Task: estimate the DFT-r2SCAN result for Ca4AlP (P2/c, #13).
Answer: unscreened plasma energy of free electrons 1.23 eV, least unscreened plasma energy over polarisations 0.52 eV, lowest plasmon 10.73 eV, plasmonic quality −ε1/ε2 at 633 nm 0.00, sunlight absorbed by an opaque piece 59 % and daylight through a 10 nm film 52 %

Task: estimate the DFT-r2SCAN result for Ba3Cu4Si2 (C2/m, #12).
Answer: shear modulus 18.8 GPa, Young's modulus 49.5 GPa, Poisson ratio 0.31, density 5.51 g/cm³, hydrostatic bulk modulus 44.2 GPa and universal anisotropy index 0.90